At the r2SCAN meta-GGA level, FrCsNaSb [#164] shows a polycrystalline shear modulus in the Voigt-Reuss-Hill approximation of 6.59 GPa, a Hill-averaged Young's modulus of 16.48 GPa, a second-order elastic constant C<sub>11</sub> of 23.12 GPa, a second-order elastic constant C<sub>12</sub> of 8.39 GPa and a second-order elastic constant C<sub>13</sub> of 7.60 GPa.